{"formula": "tetragonal Nb₅CrMn₄", "sg": "P4/mmm", "xc": "PET-OMat-S (machine-learned potential)", "volume [Å³ per atom]": 14.6}
{"formula": "hexagonal Nb₂RuAl₃", "sg": "P6₃/mmc", "xc": "PBEsol", "elastic constant C33 [GPa]": 280.2, "elastic constant C44 [GPa]": 107.8, "ν_VRH": 0.274, "longitudinal sound velocity vl (polycrystalline) [km/s]": 6.752, "vt (polycrystal) [km/s]": 3.769, "Debye temperature derived from elastic moduli [K]": 503.8}
{"formula": "hexagonal ZrFe₆P₄", "sg": "P6̄m2", "xc": "HSE06", "remark": "doubtful: it includes the strain energy of another functional's geometry", "formation energy per atom [eV per atom]": -0.12}
{"formula": "orthorhombic FeIr₃", "sg": "Cmcm", "xc": "PBEsol", "DOS within ~0.4 eV of EF [states/eV per atom]": 1.082, "largest single-site spin moment (m_max) [Bohr magnetons]": 2.295}
{"formula": "Y5Ti3N8", "sg": "R-3m", "case": "+1.6% uniaxial strain along [1-100]", "xc": "PBEsol+DMFT", "largest persistent d-electron local moment in the paramagnet [Bohr magnetons]": 0.096, "largest instantaneous d-shell magnetic moment [Bohr magnetons]": 1.366, "quasiparticle mass enhancement factor m*/mb": 1.132}
{"formula": "SrLi2Se2", "sg": "I41/amd", "xc": "SevenNet-0+D3(BJ) (machine-learned potential)", "VRH shear modulus G [GPa]": 15.39, "modulus of elasticity (Hill average) [GPa]": 40.53, "elastic constant C11 [GPa]": 69.78, "elastic constant C12 [GPa]": 11.83, "elastic constant C13 [GPa]": 19.45, "elastic constant C33 [GPa]": 96.02}
{"formula": "orthorhombic ordered Ni₅Sn₀.₅Si₀.₅Se₂", "sg": "Cmmm", "xc": "LDA", "DOS within ~0.4 eV of EF [states/eV per atom]": 0.610}
{"formula": "monoclinic ordered In₀.₅Al₀.₅S", "sg": "Cm", "xc": "r²SCAN", "formation energy per atom [eV per atom]": -0.95}
{"formula": "α-B", "sg": "R-3m", "case": "+0.8% uniaxial strain along [11-20]", "xc": "PBEsol", "remark": "doubtful: two programs disagree under PBEsol", "electron band mass [mₑ]": 2.07, "measured": "unstrained B (β-rhombohedral, R-3m): electron mass 4.5 m_e"}
{"formula": "tetragonal Pt₅Pd₂Zn", "sg": "I4/mmm", "case": "ε_biax = +2.4% in the (100) plane, all other strains zero", "xc": "r²SCAN", "DOS within ~0.2 eV of EF [states/eV per atom]": 1.002, "average in-plane stress (tensile positive) [GPa]": 10.09}
{"formula": "hexagonal Ti₃GaN₂", "sg": "P6₃/mmc", "case": "at a pressure of 10 GPa", "xc": "optB88-vdW", "DOS within ~0.4 eV of EF [states/eV per atom]": 0.472}
{"formula": "tetragonal ordered TaW₀.₅Mo₂.₅", "sg": "I4/mmm", "xc": "optB88-vdW", "volume [Å³ per atom]": 16.4}